With r2SCAN on HSE06 geometries, we obtain for a vacancy of Si in β-Si3N4 (P63/m) (charge -1, spin 1/2, about C1 symmetry, nucleus: N with 3 Si at 1.74 to 1.75 Å, 2.59 Å from the atom with the most spin) (remark: in a test radical the isotropic part was over 25% off the all-electron value) a ¹⁴N Fermi contact hyperfine constant of 13.4 MHz and an axial part b of the ¹⁴N hyperfine interaction (A∥ = a_iso + 2b) of 5.85 MHz.